Calculated properties

[rSCAN] tetragonal PtB (platinum monoboride) (space group #129) (remark: doubtful: the k-mesh, or the interpolation on it, may be too coarse): average Fermi velocity = 4.841 10⁵ m/s